Computed values

formula	space group	case	theory	remark	surface energy [J m⁻²]
Ni5GeAs2(001) slab	Immm, orthorhombic	film thickness 5.6 Å	PBEsol	-	1.37
Sn3Au3Ca(010) slab	P2_1/m, monoclinic	film thickness 7.0 Å	PBEsol	-	0.64
SnNb2(001) slab	I4/mmm, tetragonal	film thickness 9.1 Å	r2SCAN	-	3.15
SnMgNa2Se4(100) slab	I-4, tetragonal	film thickness 17.2 Å	LDA	doubtful: it includes the strain energy of another functional's geometry	0.44
Rh5Ge2Si(100) slab	Pbam, orthorhombic	film thickness 10.7 Å	rev-vdW-DF2	doubtful: it includes the strain energy of another functional's geometry	1.81
LaNbO4	Cmc21	(110) surface, 7.6 Å film	PBEsol	-	0.87
CuNi2(001) slab	C2/c, monoclinic	film thickness 4.0 Å	r2SCAN	-	1.82
layered RhLiO2(11-20) slab	-	film thickness 6.1 Å	PBEsol	-	2.11
FeRu2V5(100) slab	I4/mmm, tetragonal	film thickness 6.2 Å	SevenNet-0 (machine-learned potential)	-	2.39
Cu2SiSe3(100) slab	Cmc2_1, orthorhombic	film thickness 17.2 Å	r2SCAN+D4	doubtful: it includes the strain energy of another functional's geometry	0.34
MnK2I5(100) slab	I4mm, tetragonal	film thickness 12.5 Å	PBEsol	-	0.09
BiYBa(001) slab	I4/mmm, tetragonal	film thickness 9.1 Å	optB88-vdW	-	0.44
AlInCu2Te4(100) slab	I-42m, tetragonal	film thickness 9.1 Å	optPBE-vdW	doubtful: it includes the strain energy of another functional's geometry	0.53
In3Zr(100) slab	I4/mmm, tetragonal	film thickness 4.2 Å	PBEsol	-	1.25
Ga2BAs3(100) slab	I-4m2, tetragonal	film thickness 5.6 Å	LDA	doubtful: it includes the strain energy of another functional's geometry	0.91
rock salt tin monoarsenide(110) slab	-	film thickness 8.1 Å	PBEsol	-	0.59
La3B2N4(100) slab	Immm, orthorhombic	film thickness 7.2 Å	SevenNet-0 (machine-learned potential)	-	0.74
AlZn4(0001) slab	R-3m, rhombohedral	film thickness 10.9 Å	vdW-DF3-opt1	doubtful: it includes the strain energy of another functional's geometry	0.82
SnIn2Rh2(10-10) slab	P-3m1, trigonal	film thickness 11.5 Å	HSE06	doubtful: it includes the strain energy of another functional's geometry	1.40
Ru2WV3(010) slab	Cmmm, orthorhombic	film thickness 6.4 Å	PBEsol	-	3.27
AlGa5Co6(010) slab	Cmmm, orthorhombic	film thickness 18.1 Å	N12	doubtful: it includes the strain energy of another functional's geometry	1.81
In2PAs(100) slab	Pmn2_1, orthorhombic	film thickness 4.2 Å	PBEsol	-	0.52
Cu3Pt4(100) slab	I4/mmm, tetragonal	film thickness 6.8 Å	TM	doubtful: it includes the strain energy of another functional's geometry	2.35
BaPt2GeBi(010) slab	P2_1/m, monoclinic	film thickness 9.3 Å	HSE06	doubtful: it includes the strain energy of another functional's geometry	0.66
Ca2Pd2Ge	C2/c	(100) surface, 9.4 Å film	HSE06	doubtful: it includes the strain energy of another functional's geometry	0.85
Cs2UBr6 (dicesium uranium hexabromide)	Fm-3m, cubic	(111) slab, film thickness 12.7 Å	PBEsol	-	0.05
Ti2Ni2CuAl5	P4/mbm	(100) surface, 4.3 Å film	r2SCAN	-	2.06
Al3Cu2NiHfSc2(010) slab	Amm2, orthorhombic	film thickness 12.0 Å	HISS	doubtful: it includes the strain energy of another functional's geometry	1.86
MoTa4(0001) slab	R-3m, rhombohedral	film thickness 14.1 Å	r2SCAN	-	3.48
ZnMg2Ba3(110) slab	P4/mmm, tetragonal	film thickness 11.6 Å	PBEsol	-	0.47
Ga2Cu3NiHf2(11-20) slab	P3m1, trigonal	film thickness 6.2 Å	HSE06	doubtful: it includes the strain energy of another functional's geometry	1.89
hexagonal lanthanum sesquioxide(10-11) slab	P-3m1, trigonal	film thickness 8.9 Å	PBEsol	-	1.14